Calculated properties

crystal  system  functional  remark  isotropic ⁶⁹Ga hyperfine coupling a [MHz]  axial ⁶⁹Ga hyperfine coupling b (A∥ = a + 2b) [MHz]
monoclinic Ga2O3  germanium-on-gallium substitution neighboring an oxygen self-interstitial (Ge_Ga–O_i), charge 0, spin 1/2, on the Ga site with 4 O at a mean 1.84 Å, about C1 symmetry, nucleus: Ga with 6 O at 1.94 to 2.10 Å, 2.9 Å from the atom with the most spin  DD-PBE0 on HSE06 geometries  this charge is never the stable one; the isotropic part lacks core polarization  -24.8  -0.53
GaN  beryllium-on-gallium substitution neighboring a manganese-on-gallium substitution (BeGa–MnGa), charge -1, spin 2, about Cs symmetry, nucleus: Ga with 4 N at 1.94 to 1.97 Å, 3.1 Å from the atom with the most spin, mean of 2 alike  PBEsol on HSE06 geometries  the isotropic part lacks core polarization  26.7  1.24
GaAs  gallium antisite on the arsenic site neighboring a tellurium-on-arsenic substitution (GaAs–TeAs), charge 0, spin 1/2, about Cs symmetry, nucleus: Ga with 4 Ga at 2.38 to 2.56 Å, part of the defect and with the most spin  HSE06  the isotropic part lacks core polarization  -50.5  76.1